First-principles data

| compound | system | theory | remark | result |
|---|---|---|---|---|
| aqueous acid–base equilibrium [SbF(OH)₂(H₂O)] ⇌ H⁺ + [SbF(OH)₃]⁻ | - | PBE0-D3(BJ)/SMD//B3LYP-D4 with no outer waters and a literature proton hydration energy | the same calculation in ωB97M-V/SMD missed its lab check; the method's mean absolute error on like measurements is 4.1 log units | acid dissociation constant (pKa) at 25 °C 11.0 |
| aqueous deprotonation with ligand loss [Cu(C₅H₇O₂)(H₂O)₄]⁺ → [Cu(C₅H₇O₂)(OH)(H₂O)₂] + H₂O + H⁺ | ligand, in any protonation state: acetylacetonate | ωB97M-V/SMD//B3LYP-D4 with no outer waters and a literature proton hydration energy | this method missed its lab check; the method's mean absolute error on like measurements is 4.1 log units | acid dissociation constant (pKa) at 25 °C 7.1; standard molar Gibbs energy of reaction at 25 °C 40.3 kJ mol⁻¹ |
| formation of [SiF(OH)₄]⁻ from [SiF(OH)₃] and H₂O in aqueous solution with release of H⁺ | - | ωB97M-V/C-PCM//B3LYP-D4 with no outer waters and a literature proton hydration energy | the same calculation in ωB97M-V/SMD missed its lab check | acid dissociation constant (pKa) at 25 °C 10.4 |
| aqueous deprotonation with ligand loss [Ga(C₄H₄O₆)(H₂O)₄]⁺ → [Ga(C₄H₃O₆)(H₂O)₃] + H₂O + H⁺ | ligand, in any protonation state: L-tartrate | PBE0-D3(BJ)/SMD//B3LYP-D4 with no outer waters and a literature proton hydration energy | the same calculation in ωB97M-V/SMD missed its lab check; the method's mean absolute error on like measurements is 4.1 log units | acid dissociation constant (pKa) at 25 °C 1.0 |
| aqueous deprotonation with ligand loss [Ba(OH)(H₂O)₇]⁺ → [Ba(OH)₂(H₂O)₅] + H₂O + H⁺ | - | ωB97M-V/SMD//B3LYP-D4 with no outer waters and a literature proton hydration energy | this method missed its lab check; the method's mean absolute error on like measurements is 4.1 log units | acid dissociation constant (pKa) at 25 °C 16.3; standard molar Gibbs energy of reaction at 25 °C 92.9 kJ mol⁻¹ |
| aqueous equilibrium [Cu(C2H5O7P2)(H2O)4]⁻ ⇌ [Cu(C2H5O7P2)(OH)(H2O)2]²⁻ + H2O + H⁺ | ligand, in any protonation state: 1-hydroxyethane-1,1-diphosphonate | ωB97M-V/C-PCM//B3LYP-D4 with no outer waters and a literature proton hydration energy | the same calculation in ωB97M-V/SMD missed its lab check | acid dissociation constant (pKa) at 25 °C 4.0 |
| solution-phase equilibrium [VO₂F(OH)]⁻ ⇄ [VO₃F]²⁻ + H⁺ (solvent: water) | - | DLPNO-CCSD(T)/CBS//B3LYP-D4 plus ωB97M-V/SMD solvation with no outer waters and a literature proton hydration energy | the same calculation in ωB97M-V/SMD missed its lab check; the method's mean absolute error on like measurements is 4.4 log units; a large T1 diagnostic | acid dissociation constant (pKa) at 25 °C 15.1 |
| deprotonation of [Ga(HO₂)(H₂O)₅]²⁺ in water to give [Ga(HO₂)(OH)(H₂O)₄]⁺ and H⁺ | ligand, in any protonation state: peroxide | LC-ωPBE-D3(BJ)/SMD//B3LYP-D4 with no outer waters and a literature proton hydration energy | the same calculation in ωB97M-V/SMD missed its lab check; the method's mean absolute error on like measurements is 4.1 log units | acid dissociation constant (pKa) at 25 °C 0.9 |
| acid ionization C₆H₁₀N₃O₂⁺(aq) ⇌ H⁺(aq) + C₆H₉N₃O₂(aq) | ligand, in any protonation state: L-histidinate | LC-ωPBE-D3(BJ)/SMD//B3LYP-D4 with no outer waters and a literature proton hydration energy | the same calculation in ωB97M-V/SMD missed its lab check; the method's mean absolute error on like measurements is 3.8 log units | acid dissociation constant (pKa) at 25 °C 7.6 |
| the aqueous equilibrium [Hg(OH)2(H2O)] ⇌ [Hg(OH)3]⁻ + H⁺ | - | LC-ωPBE-D3(BJ)/SMD//B3LYP-D4 with no outer waters and a literature proton hydration energy | the same calculation in ωB97M-V/SMD missed its lab check; the method's mean absolute error on like measurements is 4.1 log units | acid dissociation constant (pKa) at 25 °C 22.4 |
| deprotonation of [Ru(OH)(H₂O)₅]²⁺ in water to give [Ru(OH)₂(H₂O)₄]⁺ and H⁺ | - | ωB97M-V/SMD//B3LYP-D4 with 12 explicit outer waters | this method missed its lab check; the method's mean absolute error on like measurements is 1.6 log units | acid dissociation constant (pKa) at 25 °C 3.8; standard molar Gibbs energy of reaction at 25 °C 21.7 kJ mol⁻¹ |
| the aqueous equilibrium [MoO2F(OH)(H2O)2] ⇌ [MoO3F(H2O)2]⁻ + H⁺ | - | PBE0-D3(BJ)/SMD//B3LYP-D4 with 12 explicit outer waters | the same calculation in ωB97M-V/SMD missed its lab check; the method's mean absolute error on like measurements is 2.2 log units | acid dissociation constant (pKa) at 25 °C 2.6 |